Simulation summary

When rhombohedral zinc silicon diarsenide [No. 160] (+2% biaxial strain in the (11-20) plane, other dimensions held) is calculated with DFT (r2SCAN), the minimum optical phonon frequency ω_min at the Γ point (imaginary modes negative) is 69.43 cm-1.
We ran DFT (r2SCAN) on rhombohedral ReV3Ta2 [No. 166] and found that its minimum optical phonon frequency ω_min at the Γ point (imaginary modes negative) is 146.4 cm-1.
When trigonal B4P3Sb [No. 156] is calculated with GFN1-xTB (tight binding), the minimum optical phonon frequency ω_min at the Γ point (imaginary modes negative) is 88.81 cm-1.
We ran DFT (PBEsol) on rhombohedral La3C [No. 166] and found that its minimum optical phonon frequency ω_min at the Γ point (imaginary modes negative) is -37.63 cm-1.
When orthorhombic Al9Mo2Ti [No. 69] is calculated with EAM (force field) (remark: doubtful: it relaxed to a cell whose proportions differ from the given one's by over 8%), the minimum optical phonon frequency ω_min at the Γ point (imaginary modes negative) is 51.16 cm-1.
When monoclinic vanadium tetraphosphide [No. 15] (-2.4% biaxial strain in the (100) plane) is calculated with PET-OMat-S (machine-learned potential), the minimum optical phonon frequency ω_min at the Γ point (imaginary modes negative) is 156.0 cm-1.
We ran DFT (r2SCAN) on orthorhombic Al3InP4 [No. 25] and found that its minimum optical phonon frequency ω_min at the Γ point (imaginary modes negative) is 85.17 cm-1, its κ_l,avg (300 K) is 32.12 W m⁻¹ K⁻¹ and its directionally averaged lattice thermal conductivity at 300 K without isotope scattering is 32.17 W m⁻¹ K⁻¹.
We ran hybrid DFT (HSE06) on tetragonal Ga2PtRu [No. 123] and found that its minimum optical phonon frequency ω_min at the Γ point (imaginary modes negative) is 110.0 cm-1.